Calculated properties

Crystal  Space group  System  Functional  Result
BiHgCsBr3Cl3  P1, No. 1  -  r²SCAN0  calculated smallest valence-to-conduction band gap at the same k-point 4.980 eV
HgBeS2  Cm, No. 8  (001) plane strained biaxially by -0.75%  r2SCAN  calculated smallest valence-to-conduction band gap at the same k-point 1.476 eV
CaSrS2  P4/mmm, No. 123  (001) in-plane biaxial strain of +3%, no out-of-plane cell relaxation  r²SCANh  calculated smallest valence-to-conduction band gap at the same k-point 3.549 eV
In3AlNP3  Cm, No. 8  sheared by +1.2% between the [100] and [010] axes  HSE06  calculated smallest valence-to-conduction band gap at the same k-point 0.490 eV
ZrPt2S3Se3  P3m1  -  vdW-DF  calculated smallest valence-to-conduction band gap at the same k-point 0.934 eV
ZnCaRb2F6  Fm-3m, No. 225  with the lattice vectors of Rb2CaCdF6  PBEsol  calculated smallest valence-to-conduction band gap at the same k-point 5.477 eV
Ga3InP2Sb2  P-4m2, No. 115  (001) plane strained biaxially by -2%  HSE06  calculated smallest valence-to-conduction band gap at the same k-point 0.783 eV; strain energy per atom 7.039 meV/atom; mean in-plane normal stress in the tension-positive convention -2.238 GPa
ZnMg3O4  Imm2, No. 44  at 12 GPa  HSE06  calculated smallest valence-to-conduction band gap at the same k-point 4.927 eV
K5AgO2Po  P4/mmm  -  LDA  calculated smallest valence-to-conduction band gap at the same k-point 1.535 eV
B7P2As3Sb2  R3m, No. 160  -  GFN1-xTB (tight binding)  calculated smallest valence-to-conduction band gap at the same k-point 1.181 eV
NaTlS  P4/nmm  -  r²SCAN+rVV10  calculated smallest valence-to-conduction band gap at the same k-point 1.597 eV
LiNaRbSb  R3m, No. 160  -  mBEEF  calculated smallest valence-to-conduction band gap at the same k-point 0.750 eV